First-principles data

We ran rev-vdW-DF2 on C2HgN2Se2 (Cmce, #64) and found that its atomic volume is 22 A^3/atom.

When Mn2Co3Sn (P-3m1) is calculated with DFT-r2SCAN, the atomic volume is 13 A^3/atom.